DFT results

[rev-vdW-DF2] AuGaPt [P6_3/mmc, #194]: DOS near E_F (about ±0.2 eV) = 0.345 states/eV per atom
[ωB97X] Na2O [P4_2/mnm, #136]: calculated smallest direct gap = 7.010 eV
[DFT-LDA] CdHg3S2Se2 [Cmm2, #35]: E_f = -0.32 eV per atom
[DFT (PBEsol)] O12SiSn5 [Cm, #8]: mean high-frequency relative permittivity = 3.680, mean long-wavelength refractive index = 1.918
[HSE06+D3] PbBrI [R-3m], +2% biaxial strain in the (0001) plane, other dimensions held: mean nearest-neighbour distance = 3.165 Å, shortest I nearest-neighbour distance = 3.247 Å, distance from I to its farthest first-shell neighbor = 3.247 Å
[PET-OMat-S+D3(BJ) (machine-learned potential)] Al4AsP2Sb [Amm2, #38], (001) biaxial strain, ε = +1.5%: atomic volume = 23.2 Å^3/atom
[SevenNet-0 (machine-learned potential)] Pt3Se8 [R-3, #148] (remark: without LO-TO splitting): highest-frequency Γ mode without LO–TO splitting = 176 cm⁻¹
[hybrid DFT (HSE06)] I5InK2 [C2, #5]: d_avg (I site to first-shell neighbours) = 2.864 Å